## ordered PbSe0.6Te0.4 in C2/m, -0.8% (0001) biaxial strain
r²SCAN results
strain energy per atom: 0.916 meV/atom
average of the two in-plane principal stresses (tension taken as positive): -0.566 GPa

## InB2As3 in P-3m1, at 4.5 GPa
r²SCAN results
near-Fermi-level density of states (DOS, window half-width ≈ 0.4 eV): 0.339 states/eV per atom